DFT results

When Ga_In (site 1 of 2) in monoclinic BaIn2O4 in P2_1/m, #11 (1 in 8) is calculated with WC (remark: doubtful: it includes the strain energy of another functional's geometry), the ΔE_sub is -0.2 eV. When the (100) face of orthorhombic NbRh5 in Cmmm, #65 (3.8 Å film) is calculated with v2-sregTM, the work function is 4.9 eV. We ran HSE06 on Cu_Hg in tetragonal AgHg2GaTe4 in I-42m, #121 (1 in 8) and found that its theoretical maximum gap around the Fermi energy is 0.642 eV. We ran optB88-vdW on Nb_Hf in monoclinic HfTe3 in P2_1/m, #11 (1 in 8) (remark: doubtful: it includes the strain energy of another functional's geometry) and found that its ΔE_sub is 1.3 eV. When a thin film exposing the (11-20) face of In2CoNiSb2 (about 9 Å thick ({110} on the underlying cubic axes), with Au for the outermost Co) is calculated with WC, the density of states N(E) averaged over approximately EF ± 0.2 eV is 0.360 states/eV per atom. When N_O (3-fold site) in glaserite-type K3NaMo2O8 in P-3m1, #164 (1 in 24) is calculated with HSE06, the ΔE_sub is 5.3 eV. We ran HISS on rhombohedral CoPt2Ni in R-3m, #166 and found that its density of states N(E) averaged over approximately EF ± 0.2 eV is 0.274 states/eV per atom, its spin polarization near the Fermi level is -7.77 % and its max. atomic spin moment ms is 2.197 μB. We ran MS-PBEl on a neutral Y-on-Ba antisite (site 1 of 2) in Ba3YSb2O9 in P-3m1 (30-atom cell) (remark: doubtful: the cell's symmetry or starting geometry may have kept it from a lower structure) and found that its density of states N(E) averaged over approximately EF ± 0.4 eV is 0.070 states/eV per atom. When neutral v_Se in trigonal Sn2S3Se in P3m1, #156 (24-atom cell, from the pure elements) is calculated with SevenNet-l3i5+D3(BJ) (machine-learned potential) (remark: doubtful), the defect formation energy is 1.1 eV. We ran PET-MAD-S 1.6 (machine-learned potential) on monoclinic Y3LuSi4 in Cm, #8 and found that its GH is 59.65 GPa, its aggregate Young's modulus Y (VRH) is 141.8 GPa, its Γ-point frequency of the computational cell's topmost phonon branch is 330.3 cm-1, its E_mix (ref. YSi and LuSi, both Cmcm) is 12.55 meV/atom, its VRH Poisson's ratio is 0.189 and its longitudinal sound speed in the polycrystalline material is 5.360 km s⁻¹. We ran HSEsol on the (11-20) face of rhombohedral Cd3Hg2Se5 in R3m, #160 (6.5 Å film) and found that its theoretical direct gap Eg,dir is 1.827 eV. When the (110) face of cubic HfRu2Ge in Fm-3m, #225 (8.8 Å film) is calculated with HSE06, the theoretical band gap is 0.0 eV. We ran GFN1-xTB (tight binding) on a neutral Nb-on-Mo antisite in NbWMoS6 in P3m1 (36-atom cell) (remark: doubtful: it relaxed to a cell whose proportions differ from the given one's by over 8%) and found that its density of states N(E) averaged over approximately EF ± 0.4 eV is 0.538 states/eV per atom. We ran HSE06 on the (101) surface of Hf3Fe2In in P4/mmm (11.7 Å film) (remark: doubtful: it includes the strain energy of another functional's geometry) and found that its surface energy per unit area is 2.1 J/m². We ran r²SCAN+SOC on Cd_Mg (next to 3 Ag, 4 Au, 6 Mg and 1 Rh) in rhombohedral Mg4RhAu2Ag in R-3m, #166 (1 in 16) and found that its density of states N(E) averaged over approximately EF ± 0.4 eV is 0.316 states/eV per atom. When tetragonal Fe8Ni in I4/mmm, #139 is calculated with EAM (force field), the bulk elastic modulus is 198 GPa. When Zn_Ag in tetragonal BaAgTeF in P4/nmm, #129 (1 in 8) is calculated with r2SCAN, the a is 4.564 Å, the c lattice constant is 9.676 Å, the mean distance between the dopant and its 8 nearest neighbours is 3.095 Å and the relative variation of the volume per atom is 0.505 %. When the (11-20) face of trigonal Ti2AgCu3 in P3m1, #156 (5.4 Å film) is calculated with HSE06, the theoretical band gap is 0.0 eV. When the (110) surface of MgAgSn in F-43m (9.1 Å film) is calculated with r²SCAN+SOC, the theoretical band gap is 0.0 eV. We ran optPBE-vdW on neutral Al_Ti (site 1 of 2) in tetragonal Ti2Ir2Co2ZnAl in P-4m2, #115 (32-atom cell) and found that its density of states N(E) averaged over approximately EF ± 0.4 eV is 0.452 states/eV per atom, its spin polarization near the Fermi level is 34.51 %, its total spin moment per cell is 3.14 μB and its max. atomic spin moment ms is 0.518 μB. When the (010) face of double perovskite MgLa2PtO6 (8.5 Å film) is calculated with HSE06, the surface energy per unit area is 1.5 J/m². When LaCoBC in P4/nmm is calculated with PBEsol (remark: without LO-TO splitting), the highest Γ-point phonon frequency is 936 cm-1. When the (10-10) face of hexagonal TaNiGa in P-62m, #189 (16.3 Å film) is calculated with PBEsol, the surface energy per unit area is 2.8 J/m². When hexagonal Zr2TiN3 in P-62c, #190 is calculated with LAK (remark: doubtful: it includes the strain energy of another functional's geometry), the E_mix (ref. TiN and ZrN, both P-62m) is 54.72 meV/atom. When triclinic Zr8ZnCd3O2 in P1, #1 is calculated with HSE12s, the atomic volume is 19 Å^3/atom. When the (11-20) face of hexagonal Sc2TeSe in P-6m2, #187 (3.9 Å film) is calculated with PBEsol, the density of states N(E) averaged over approximately EF ± 0.2 eV is 0.850 states/eV per atom. When neutral B_i in trigonal LiBa3Ta2O9 in P-3m1, #164 (30-atom cell) is calculated with PBEsol, the density of states N(E) averaged over approximately EF ± 0.4 eV is 0.140 states/eV per atom. When tetragonal Sn3Ge2Si in I-4m2, #119 is calculated with r2SCAN, the a is 4.313 Å, the c lattice constant is 18.21 Å, the density ρ is 5.191 g/cc, the avg. NN distance rNN is 2.632 Å and the d_min (non-H atoms only) is 2.618 Å. When Ga_Cu in stannite Cu2ZnGeSe4 in I-42m, #121 (1 in 8) is calculated with r²SCAN+rVV10, the theoretical E_gap (HOMO-LUMO) is 0.000 eV. We ran r2SCAN on orthorhombic NaBaNb2O6 in Cmmm, #65 and found that its a is 8.051 Å, its unit-cell parameter b is 8.051 Å and its c lattice constant is 4.038 Å. We ran PBEsol on Ca4BiAsO in Cmcm and found that its atomic volume is 24 Å^3/atom. When an isolated sheet of hexagonal NiO2 in P6_3mc, #186 (4 layers) is calculated with HSEsol, the E_vac − E_VBM is 9.6 eV.